Calculated properties

[PBEsol] hexagonal Cu3Sn in P6_3/mmc: density of states within about 0.4 eV of the Fermi level = 0.264 states/eV per atom
[rVV10] 1T-HfSe2, hafnium-site manganese, substitution level 1/9: net spin moment of the cell = 3 μB, largest spin moment on one atom = 3.030 μB
[PBEsol] trigonal Fe4Co in P-3m1, (10-10) slab, 6.3 Å thick film (remark: doubtful): surface energy = 3.26 J/m²
[HSE06] triclinic Cu2ZnIn2S5 in P1, indium-site silicon (site 1 of 2), substitution level 1/8: calculated widest gap near the Fermi level = 1.197 eV, calculated gap between filled and empty levels = 0.000 eV
[LDA] MgY2Te4 in C2/m, (010) surface, 6.4 Å film: ionization potential = 5.29 eV
[PET-OMat-S (machine-learned potential)] monoclinic RuWPt4Al8 in C2/m: bulk modulus = 157 GPa
[HSE06] TiTaMoRu in F-43m: density of states within about 0.4 eV of the Fermi level = 0.604 states/eV per atom
[PBEsol] Hf4TiN5 in I4/m, (100) surface, 7.0 Å film: surface energy = 2.20 J/m²